First-principles data

According to r²SCAN+rVV10, Fr2TaOF5 (P21/m) has a formation energy of -3.35 eV atom⁻¹.
According to DFT (PBE), the barium silicide BaSi3 (I4/mmm) has a formation energy of -0.19 eV atom⁻¹.
According to r2SCAN meta-GGA, the titanium lead nitride Ti2PbN (P63/mmc) has a formation energy of -1.04 eV atom⁻¹.
According to r²SCAN+rVV10, intermetallic Li2RhCdIn (R3m) has a formation energy of -0.33 eV atom⁻¹.